{"compound": "Zr12Tl3Sn", "space_group": "Im-3m", "method": "r2SCAN meta-GGA", "bulk modulus B [GPa]": 102}
{"compound": "Ca3Ge9B36C", "space_group": "R3m", "method": "r2SCAN meta-GGA", "bulk modulus B [GPa]": 159}
{"compound": "Ti2In2N", "space_group": "P6_3/mmc", "method": "r2SCAN meta-GGA", "bulk modulus B [GPa]": 114}
{"compound": "Ag2HgSnSeS3", "space_group": "Cm", "method": "r²SCAN+rVV10", "bulk modulus B [GPa]": 51}
{"compound": "Cd5Te4S", "space_group": "I-4", "method": "r2SCAN meta-GGA", "bulk modulus B [GPa]": 43}
{"compound": "InGa3O6", "space_group": "Cm", "method": "r2SCAN meta-GGA", "bulk modulus B [GPa]": 100}
{"compound": "Sr2(CN2)Cl2", "space_group": "C2/m", "method": "r2SCAN meta-GGA", "bulk modulus B [GPa]": 46}
{"compound": "CuIn3P2S2", "space_group": "P-4m2", "method": "r²SCAN+rVV10", "bulk modulus B [GPa]": 73}
{"compound": "Zr6Tc5Au", "space_group": "P-3m1", "method": "r2SCAN meta-GGA", "bulk modulus B [GPa]": 175}
{"compound": "Cu5Ag4", "space_group": "I4/mmm", "method": "r2SCAN meta-GGA", "bulk modulus B [GPa]": 126}
{"compound": "Zr5Zn4", "space_group": "I4/mmm", "method": "r2SCAN meta-GGA", "bulk modulus B [GPa]": 111}
{"compound": "pyrochlore Hg2Ni2OF6", "method": "r2SCAN meta-GGA", "bulk modulus B [GPa]": 119}
{"compound": "Sm2O2(CN2)", "space_group": "P-3m1", "method": "r2SCAN meta-GGA", "bulk modulus B [GPa]": 123}
{"compound": "Ga2Ti7O6", "space_group": "C2/m", "method": "r2SCAN meta-GGA", "bulk modulus B [GPa]": 179}
{"compound": "Ta2NiB2", "space_group": "P4/mbm", "method": "r2SCAN meta-GGA", "bulk modulus B [GPa]": 284}
{"compound": "CsCl-type MgRh", "space_group": "Pm-3m", "method": "r²SCAN+rVV10", "bulk modulus B [GPa]": 133}